Calculated properties

PBEsol run on Na2YBiTe2Se2 (P2/m) finished: bulk elastic modulus = 34 GPa
PET-OMAD-S (machine-learned potential) run on antifluorite Li2O, under uniaxial strain of +3% in the [001] direction finished: lowest optical-branch frequency at the BZ center (negative for an imaginary mode) = 420.4 cm^-1
LDA run on AlB2-type YSi2 finished: electronic DOS in a window of about ±0.2 eV centered on the Fermi energy = 0.619 states/eV per atom, Fermi velocity averaged over the Fermi surface = 6.517 10⁵ m/s
r2SCAN run on ordered Sc0.25In0.25Al0.5N (R3m), biaxially strained by +1% in the (0001) plane finished: lattice parameter a = 3.091 Å, unit-cell edge length c = 29.96 Å, mass density = 5.421 g/cm^3, avg. NN distance rNN = 2.150 Å, shortest center-to-vertex distance in the Sc coordination polyhedron = 2.204 Å, maximum first-shell bond length around scandium = 2.219 Å
r2SCAN run on HfSi (Cmcm), on the lattice of TiSi finished: electron-phonon interaction constant lambda = 0.139, electronic mean free path at T = 300 K = 29.46 nm
r2SCAN run on ordered Cd0.5Zn0.5S0.25Te0.5Se0.25 (Pm) finished: volume per atom = 27.8 Å³/atom
r2SCAN run on Ta4GaZnC2 (P-6m2) finished: mass density = 12.89 g/cm^3, avg. NN distance rNN = 2.330 Å, lattice parameter a = 3.111 Å, unit-cell edge length c = 13.57 Å, average of the 12 shortest interatomic distances from the Zn site = 2.972 Å
PBEsol run on YRu2GeSi (Fmm2) finished: electronic DOS in a window of about ±0.4 eV centered on the Fermi energy = 0.521 states/eV per atom